DFT results

austinite (calcium zinc arsenate hydroxide), electron transport by r²SCAN + spin-orbit coupling -> Seebeck coefficient at 900 K (doping 1e+18 per cm³) -528 μV/K, Seebeck coefficient at 900 K (doping 1e+19 per cm³) -331 μV/K, Seebeck coefficient at 900 K (doping 1e+20 per cm³) -151 μV/K
PrAgSn in P6₃mc, positive charge carriers (holes) by HSE06 hybrid DFT -> Seebeck coefficient at 900 K (doping 1e+18 per cm³) -27 μV/K, Seebeck coefficient at 900 K (doping 1e+19 per cm³) -26 μV/K, Seebeck coefficient at 900 K (doping 1e+20 per cm³) -21 μV/K, Seebeck coefficient at 900 K (doping 1e+21 per cm³) 36 μV/K
Sr₃Nb₂O₈ in R3̄m, positive charge carriers (holes) by HSE06 + spin-orbit coupling -> Seebeck coefficient at 900 K (doping 1e+18 per cm³) 857 μV/K, Seebeck coefficient at 900 K (doping 1e+19 per cm³) 658 μV/K, Seebeck coefficient at 900 K (doping 1e+20 per cm³) 460 μV/K, Seebeck coefficient at 900 K (doping 1e+21 per cm³) 262 μV/K
Sr3Te4O11 in P-1, holes by HSE06 + spin-orbit coupling -> Seebeck coefficient at 900 K (doping 1e+18 per cm³) 767 μV/K, Seebeck coefficient at 900 K (doping 1e+19 per cm³) 568 μV/K, Seebeck coefficient at 900 K (doping 1e+20 per cm³) 369 μV/K, Seebeck coefficient at 900 K (doping 1e+21 per cm³) 163 μV/K
NaLaMgWO₆ in C2/m, electron transport by r²SCAN + spin-orbit coupling -> Seebeck coefficient at 900 K (doping 1e+18 per cm³) -724 μV/K, Seebeck coefficient at 900 K (doping 1e+19 per cm³) -526 μV/K, Seebeck coefficient at 900 K (doping 1e+20 per cm³) -329 μV/K, Seebeck coefficient at 900 K (doping 1e+21 per cm³) -145 μV/K
wurtzite-derived Zn₃MoN₄, electron transport by r²SCAN + spin-orbit coupling -> Seebeck coefficient at 900 K (doping 1e+18 per cm³) -812 μV/K, Seebeck coefficient at 900 K (doping 1e+19 per cm³) -613 μV/K, Seebeck coefficient at 900 K (doping 1e+20 per cm³) -415 μV/K, Seebeck coefficient at 900 K (doping 1e+21 per cm³) -218 μV/K
CoAsS (cobalt sulfarsenide) in P2₁3, electron transport by r²SCAN + spin-orbit coupling (remark: The undoped crystal's own electrons and holes change the coefficient by 10 μV/K or more up to 10¹⁹ per cm³ at 900 K, and the second set's often at heavier doping and lower temperature too. Those values hang on the gap, and on giving electrons and holes the same relaxation time. r2SCAN usually makes a gap too narrow. HSE06 gives these bands a gap of 1.72 eV) -> Seebeck coefficient at 900 K (doping 1e+18 per cm³) -79 μV/K, Seebeck coefficient at 900 K (doping 1e+19 per cm³) -621 μV/K, Seebeck coefficient at 900 K (doping 1e+20 per cm³) -455 μV/K, Seebeck coefficient at 900 K (doping 1e+21 per cm³) -258 μV/K
Ag₂GaBSe₄ in I4̄, positive charge carriers (holes) by r²SCAN + spin-orbit coupling -> Seebeck coefficient at 900 K (doping 1e+18 per cm³) 773 μV/K, Seebeck coefficient at 900 K (doping 1e+19 per cm³) 578 μV/K, Seebeck coefficient at 900 K (doping 1e+20 per cm³) 380 μV/K, Seebeck coefficient at 900 K (doping 1e+21 per cm³) 187 μV/K